DFT results

Ga4As2PBi (P-42m, no. 111); GGA-PBEsol; energy of mixing from Ga4As3Bi and Ga4P3Bi in the P-43m structure 2.541 meV/atom